amorphous indium-gallium oxide (3:1 In:Ga), O atom (neighbours Ga at 1.87 Å (which has 5 O), Ga at 1.92 Å (4 O), In at 2.33 Å (6 O), In at 2.45 Å (6 O); 1.84 Å from the defect) at an O vacancy (charge +2; the missing O was bonded to 3 In and 1 Ga; nearest metals In at 2.1 Å, Ga at 2.4 Å, In at 2.5 Å, In at 2.7 Å and Ga at 3.3 Å)
functional: r2SCAN meta-GGA
remark: such values missed their lab check; a learned potential made the glass
quadrupole coupling C_Q of ¹⁷O: 5.08 MHz
field-gradient asymmetry η: 0.28